First-principles data

monoclinic ZrO2 (P21/c), Mg on Zr's site next to a vacancy of O, charge 0, on the O site with 3 Zr at 2.05 to 2.16 Å | r²SCAN | QTAIM charge of a single O atom 3.7 Å away from the defect centre -1.37 e | QTAIM charge of a single O atom 5.2 Å away from the defect centre -1.33 e | QTAIM charge of a single Zr atom 5.7 Å away from the defect centre 2.66 e
the reaction Al(CH3)F2* → AlF2* + CH3* on Al-terminated Al3Ta(110) | RPBE//rev-vdW-DF2 (remark: this method puts whole depositions too far uphill) | energy of reaction with all species adsorbed separately 0.75 eV
gaseous LaHEt2, name: diethylhydridolanthanum | binary-encounter-Bethe (BEB) theory on Hartree-Fock orbitals with an ωB97M-V threshold (remark: not checked against measurements; Hartree-Fock's electronic state may differ from DFT's) | total EI cross section (50 eV) 17.9 Å² | total EI cross section (70 eV) 18.4 Å² | total EI cross section (100 eV) 17.5 Å² | total EI cross section (200 eV) 13.4 Å² | total EI cross section (500 eV) 7.69 Å² | total EI cross section (1000 eV) 4.61 Å²
gaseous H2CS, name: thioformaldehyde | ωB97M-V//ωB97X-D3(BJ) | carbon 2p content of the orbital containing the added electron in the relaxed negative ion 53 % | sulfur 3p content of the orbital containing the added electron in the relaxed negative ion 43 % | portion of the geometry-optimised anion's extra-electron orbital falling outside the shells occupied in the free atoms 4 % | r_rms (added-electron orbital, anion at its optimized geometry) 1.8 Å
AlH2(N(CH3)2)(a) → AlH(N(CH3)2)(a) + H(a) on RhAl (110) with Al/Rh termination | rev-vdW-DF2 | Al–H distance in the transition state, breaking bond 2.45 Å | abs(ν_imag) at the TS, rigid slab 341 1/cm | net adsorbate charge at the transition state from Bader analysis 0.73 e | zero-point vibrational energy correction to the forward reaction barrier -0.04 eV
tungsten disilicide (I4/mmm), interstitial In (In_i) diffusion | PBEsol on r2SCAN geometries (remark: not checked against measurements; may not be converged with the cell's size; a lower, disordered structure isn't counted) | dissolution energy of In at the rate-limiting saddle point (reference: bulk indium) 10.19 eV
SiH2I2 adsorbed on Si-terminated MnP-type RhSi(011) (axes b < a < c) precovered with 1.9 acac per nm², 1.58 nm² cell, acac: acetylacetonate | RPBE//rev-vdW-DF2 (remark: the same calculation in rev-vdW-DF2 missed its lab check on clean surfaces; an adsorbed state may be short-lived; it may split as it lands) | Ead (negative = bound) 0.57 eV
Ge–O scission in GeH3-OH by HF2⁻(aq), 3 further explicit waters, etchant at 1 mol/L, associative path | PBE0-D3(BJ)/SMD//B3LYP-D4 (remark: this method missed its lab check; no saddle was found, so a constrained structure stands in for it) | Gibbs energy of activation for TS1 measured from the separated reactants (Ge-F formation and H transfer, 25 °C) 57.0 kJ/mol | G(TS2) − G(separated reactants) for the Ge–O bond-breaking step at 25 °C 32.5 kJ/mol
amorphous SiO2 surface bearing 4.1 OH groups per nm², reaction O-[C4H12NSi]* + Mo(NtBu)2(NMe2)2 → O-Mo(NtBu)2(NMe2)* + [C4H12NSi]NMe2 (Mo(NtBu)2(NMe2)2 = bis(tert-butylimido)bis(dimethylamido)molybdenum) at a full inhibitor layer of bis(dimethylamino)dimethylsilane (bound by SiMe2(NMe2)2 + H* → SiC4H12N* + C2H7N; 2.1 per nm²), 1.45 nm² cell | rev-vdW-DF2//r2SCAN+rVV10 (remark: not checked against measurements; one patch of a glass that a learned potential made; the slab has a lower form) | final-state energy with products adsorbed, relative to reactants at infinite separation 0.80 eV | ΔEr for non-interacting reactants going to non-interacting products 0.22 eV
a free-standing (001) film of 6 cation layers cut from polar orthorhombic (Pca21) HfO2, polar axis c, 1×2 cell, with 2 × (OH⁻ added on the positive face and H⁺ added on the negative face), doped with 1 Ce for Hf per 52 Å² cell, dopants in the outermost cation layer at the polarization's positive face | one-shot HSE06 on r2SCAN+rVV10 orbitals and geometries (remark: the same calculation in r2SCAN+rVV10 missed its lab check; includes a lasting rearrangement of the host with the dopants in the middle) | segregation energy from the film's middle (negative if favorable) -0.712 eV per Ce
gas-phase dissociation NiCl2(SMe2)⁻ → NiCl(SMe2)⁻ + Cl | ωB97M-V//ωB97X-D3(BJ) (remark: not checked against measurements; the double hybrid and the other functionals disagree) | 0 K dissociation energy 4.93 eV
β-Si3N4(0001) functionalized with NH2 at 6.0/nm² and NH at 6.0/nm², band of the C-H stretch of CH3 bonded to N (mixed with the symmetric C-H stretch of CH2 bonded to C and N; the 4th highest in wavenumber of 4 such; 2 modes per cell) at the reacting site after the step N-H* + Hf(NEtMe)4 → N-Hf(NEtMe)3* + HNEtMe, 1.5 nm² cell | rev-vdW-DF2 (remark: not checked against measurements; the product may have lower forms) | IR intensity per cell with the field normal to the surface 2.5 km/mol
CH2C* -> CHC* + H* on PtSi(011) with Si termination, in the b < a < c setting | optB88-vdW//rev-vdW-DF2 (remark: the same calculation in rev-vdW-DF2 missed its lab check; the surface itself rearranges) | activation energy from the adsorbed reactant 0.86 eV
bare Mo(110), N atom (in N2; bonded to N, and to 3 Mo of the surface; one of 2 alike) of reacted N2O (split into N2 (on Mo) and O (on Mo)), coverage 0.89 per nm² | RPBE ΔSCF on r2SCAN+rVV10 geometries (remark: not checked against measurements; other products may be lower) | N 1s BE shift vs. N bound to N in N2O(g), with the adsorbate-free surface's work function added -5.48 eV
O vacancy holding one H in amorphous In-Ga oxide (In:Ga = 1:2) | HSE06 (relaxed in HSE06) (remark: a learned potential made the glass; not checked against measurements) | spread (1σ) over sites in the reaction energy per H of H2 gas filling the vacancy, with charge 0 empty and +1 filled and the Fermi energy at the CBM 0.36 eV | spread (1σ) over sites in the reaction energy per H of H2 gas filling the vacancy, with charge +2 empty and +1 filled and the Fermi energy at the CBM 0.63 eV
TiN (100), bare, reaction phenol → C6H5O* + H* (by C-H scission, with the H going to the surface's N), 1.16 nm² cell | optB88-vdW//r2SCAN+rVV10 (remark: not checked against measurements) | final-state energy with products adsorbed, relative to reactants at infinite separation 0.11 eV